Simulation summary

Ti3B4 in Immm was studied in PBEsol, where its cell volume per atom equals 10 Å³ per atom.
Within r2SCAN, tetragonal ZrNb2Mo3 in P4/mmm, #123 is found to have a cell volume per atom of 17 Å³ per atom.
Hg4ZnS5 in I-4m2 (-0.5% uniaxial strain along [100]) was studied in HSE06, where its cell volume per atom equals 25 Å³ per atom.
Within HSE06, NbZrGe2As2 in P4mm is found to have a cell volume per atom of 18 Å³ per atom.
Within r²SCAN+rVV10, MgPb3Sn2Te6 in C2/m (at 4 GPa) is found to have a cell volume per atom of 30 Å³ per atom.
Within PBEsol, PdBr4 in I41md is found to have a cell volume per atom of 26 Å³ per atom.
Within LDA, In2GaAlSb3As in P1 (-1% biaxial strain in the (001) plane) is found to have a cell volume per atom of 29 Å³ per atom.
Within PBEsol, orthorhombic Nb2C in Pnnm, #58 is found to have a cell volume per atom of 14 Å³ per atom.